Computed values

According to transition-state theory on rev-vdW-DF2//r²SCAN+rVV10, MoCl5 adsorbed on a full inhibitor layer of trimethoxy(phenyl)silane (bound by SiPh(OMe)3 → SiC9H13O3* + ½ H2; 1.3 per nm²), less one molecule per cell, on clean W(110) (1.48 nm² surface unit cell, gas-phase pressure of 10 Pa) (remark: not checked against measurements; with estimated vibrations) has a log10 of the fractional coverage of physisorbed or chemisorbed intact molecules in equilibrium with the gas at 400 °C, not counting reactions of 0.0.